First-principles data

Formula	System	Method	Remark	Result
the reaction N2O* → N2* + O* on Ru(0001) precovered with 1.9 (Cp) per nm²	1.59 nm² cell	rev-vdW-DF2	this method missed its lab check on clean surfaces' barriers	barrier height from the adsorbed reactant to the transition state 0.13 eV; transition-state energy relative to the separately adsorbed products 2.76 eV; TS energy vs. gas-phase reactant -1.37 eV
amorphous gallium-zinc oxide (1:1 Ga:Zn)	O atom (bonded to 2 Ga and 2 Zn; 2.94 Å from the defect) at an O vacancy holding one H (charge +1; as H on metal; the missing O was bonded to 1 Ga and 2 Zn; nearest metals Zn at 1.7 Å, Zn at 2.0 Å, Ga at 2.9 Å, Ga at 3.0 Å and Ga at 3.4 Å)	r²SCAN	such values missed their lab check; a learned potential made the glass	oxygen-17 quadrupolar coupling C_Q 3.32 MHz; η (EFG) 0.42